Computed values

crystal, space group, theory, theoretical band gap [eV]
monoclinic V2MgO6, "C2/m, #12", PBE0, 5.04
tetragonal Sr5O4, "I4/m, #87", HSE06, 0.56